First-principles data

Crystal; Space group; Functional; Result
monoclinic Hf1 Ni1 P1 Ta1; P2_1/m, no. 11; r²SCAN; volume per atom 15 Å³ per atom
trigonal Cs2WS4 (cesium tetrathiotungstate); P3m1, no. 156; r2SCAN+rVV10; E_f -1.1 eV per atom
tetragonal Ag6 Na1 Te4; I4/mmm, no. 139; r2SCAN+rVV10, for the best-conducting or the mean polarisation; energy ħω_pl of the lowest plasma resonance (highest-conductivity or mean polarisation) 12.00 eV
tetragonal Nb2 Os1 Zr1; P4_2/mmc, no. 131; LDA; volume per atom 17 Å³ per atom